DFT results

Compound	Space group	Case	Method	Remark	Result
Cd2ZnSe2S	No. 36	point defect Ag_i	r²SCAN+rVV10	may include the filling of a band	Ag–host binding energy for a single guest atom -2.12 eV
ordered ZnTe0.5Se0.5	No. 160	point defect Ag_i	r²SCAN+rVV10	may include the filling of a band	Ag–host binding energy for a single guest atom -2.32 eV
BaDyFe4O7	No. 1	point defect Ag_i	r²SCAN+U	with the framework broken	Ag–host binding energy for a single guest atom -3.00 eV
CsSmSiS4	No. 19	point defect Ag_i	r²SCAN+rVV10	may include the filling of a band	Ag–host binding energy for a single guest atom -2.52 eV
ordered Hg0.25Cd0.75Te	No. 121	point defect Ag_i	r²SCAN+rVV10	may include the filling of a band	Ag–host binding energy for a single guest atom -1.46 eV
Ba2NiUO6	No. 225	point defect Ag_i	r²SCAN+U	-	Ag–host binding energy for a single guest atom -4.21 eV; partial atomic volume of a single added Ag atom 24.5 Å3; change in total magnetic moment of the cell on adding one Ag atom 1 μ_B